PET-OMat-S (machine-learned potential) gives Fe4EuCaSi4 (Cmmm, #65) a speed of sound (shear waves, polycrystal) of 3.276 km s⁻¹ and a Debye temperature derived from elastic moduli of 432.3 K.

r²SCAN+rVV10 gives P substituting for S in HfSn3S2Se6 (P2/m) (1 in 4) a total spin moment per cell of 0.926 Bohr magnetons and a maximum spin magnetic moment on a single atom of 0.431 Bohr magnetons.

revTPSS gives Ba3AsPO2Se6 (P3m1) (remark: doubtful: it includes the strain energy of another functional's geometry) a Ba3P2O2Se6–Ba3As2O2Se6 mixing energy (P-3m1 endmembers as reference) of 1.535 meV/atom.

PBEsol gives Ba2AlTe4 (P21/m) (remark: doubtful) a mean density of states in a window of roughly ±0.4 eV centred on EF of 0.032 states/eV per atom.

SevenNet-l3i5 (machine-learned potential) predicts that NiCo2Rh (I4/mmm, #139) (remark: without LO-TO splitting) has a highest Γ-point phonon frequency of 280 cm^-1.

PBEsol gives Co3Ti2Mg (P4/mmm, #123) a cell volume per atom of 12.9 Å3/atom.

r²SCAN+rVV10 gives Ag substituting for Cd (site 3 of 4) in Cd4Zn2SeTe5 (P1) (1 in 8) a calculated widest band gap in the vicinity of the Fermi level of 0.823 eV and a calculated highest occupied to lowest unoccupied eigenvalue gap of 0.000 eV.

r2SCAN gives the neutral Y vacancy in Ag6Y2Ca (P6/mmm, #191) (27 atoms per supercell) a mean density of states in a window of roughly ±0.4 eV centred on EF of 0.519 states/eV per atom.

HSE06 predicts that MgBaGe (Pnma, #62) has a calculated band gap of 0.39 eV.

PBEsol predicts that a Mo substitutional on P in Cu2AgPS4 (Pmn21, #31) (on 1 of 4 sublattice sites) has a total spin moment per cell of 1 Bohr magnetons and a maximum spin magnetic moment on a single atom of 0.546 Bohr magnetons.

r2SCAN gives Zn substituting for Mn in Mn2VPO7 (Cm) (1 in 8) a total spin moment per cell of 35 Bohr magnetons and a maximum spin magnetic moment on a single atom of 4.196 Bohr magnetons.

N12 predicts that a Pt substitutional on Fe in Ni5Fe (Amm2, #38) (on 1 of 6 sublattice sites) (remark: doubtful: it includes the strain energy of another functional's geometry) has an energy of substitution of -0.01 eV.

GAM gives neutral antisite Fe on the Ga sublattice in GaNiFe2 (P4/mmm, #123) (32-atom supercell, elemental reference states) (remark: doubtful: it includes the strain energy of another functional's geometry) a formation energy of 1.14 eV.

PET-OMat-S (machine-learned potential) gives Ti3FeIr2 (P4/mmm) (remark: without LO-TO splitting) a highest Γ-point phonon frequency of 303 cm^-1.

PBEsol predicts that neutral antisite Pt on the Si sublattice (4-fold site) in Pt4Sr2Si3 (C2, #5) (36-atom supercell, elemental reference states) has a formation energy of 1.66 eV.

r2SCAN gives a Cs substitutional on Ba in NiFeBaP2 (Imm2, #44) (on 1 of 6 sublattice sites) a mean density of states in a window of roughly ±0.4 eV centred on EF of 0.497 states/eV per atom, a total spin moment per cell of 0.000 Bohr magnetons and a maximum spin magnetic moment on a single atom of 2.410 Bohr magnetons.

PBEsol+DMFT gives Zr2CrZn (P4/mmm) a largest persistent d-electron local moment in the paramagnet of 0.809 Bohr magnetons, a maximum instantaneous local moment of a d shell of 2.119 Bohr magnetons and a quasiparticle mass renormalization of 1.419.

PBEsol+D3(BJ) predicts that the (110) surface of Zn2OSe (I-42d) (7.2 Å film) has a valence band maximum below the vacuum level of 5.68 eV.

LDA+U+SOC gives H2FePO5 (C2/c, #15) (remark: not the ground state) a maximum spin magnetic moment on a single atom of 4.304 Bohr magnetons and a magnitude of the largest atomic orbital magnetic moment of 0.018 Bohr magnetons.

r²SCAN+rVV10 predicts that Au substituting for Ni (site 3 of 3) in PtNi3O6 (R3) (1 in 12) has a total spin moment per cell of 1 Bohr magnetons and a maximum spin magnetic moment on a single atom of 1.653 Bohr magnetons.

MACE-MPA-0 (machine-learned potential) gives alpha-Li2O(3 1 1) surface (13.8-Å-thick slab) a γ_surf of 1.35 J/m².

PET-MAD-S 1.6 (machine-learned potential) gives a Ge substitutional on Al (site 3 of 4) in Al4Ga3As2Sb5 (P1, #1) (on 1 of 8 sublattice sites) an energy of substitution of 0.96 eV.

HSE06 predicts that a neutral Te-on-Ti antisite in TiFeTe (F-43m) (48-atom cell) has a mean outward NN displacement Δr around the defect of 0.043 Å and a greatest distance moved by any host atom of 0.111 Å.

r2SCAN predicts that a Ga substitutional on Sn in SnNi4Sr2As3 (P-4m2, #115) (on 1 of 4 sublattice sites) has an a-axis length of 4.223 Å, a unit-cell edge length c of 9.930 Å, an average distance from the impurity site to the 4 nearest atoms of 2.423 Å and a per-atom volume change ΔV/V0 of -1.219 %.

HSE12 predicts that Ag substituting for As in Cu3AsS4 (I-42m) (1 in 4) has a mean density of states in a window of roughly ±0.4 eV centred on EF of 0.220 states/eV per atom.

r2SCAN gives the neutral Fe vacancy in CuFe3Sb12 (R-3, #148) (32-atom supercell, elemental reference states) (remark: doubtful) a formation energy of 0.96 eV.

r2SCAN predicts that Ni2MnW(1 0 0) surface (I4/mmm, #139) (7.1-Å-thick slab) has a total magnetic moment per atom of 0.67 μB per atom.

LDA gives SnBa3N (P63/mmc, #194) a mean density of states in a window of roughly ±0.4 eV centred on EF of 0.832 states/eV per atom.

r2SCAN predicts that an isolated sheet of TiS2 has a CBM depth below vacuum of 5.77 eV.

rev-vdW-DF2 predicts that CaPt2AlGe (P4/nmm) (remark: doubtful: it includes the strain energy of another functional's geometry) has a formation energy from the elements of -0.92 eV/atom.

r²SCAN+rVV10 gives a Ti substitutional on Mn in Mn2SrBaO5 (P4/mmm, #123) (on 1 of 8 sublattice sites) (remark: not the ground state) a mean density of states in a window of roughly ±0.4 eV centred on EF of 0.137 states/eV per atom, a spin polarisation in the vicinity of the Fermi level of 97.68 %, a total spin moment per cell of 29 Bohr magnetons and a maximum spin magnetic moment on a single atom of 3.642 Bohr magnetons.

r2SCAN gives Ga3Pt3Sc (R-3, #148) a cell volume per atom of 16.5 Å3/atom.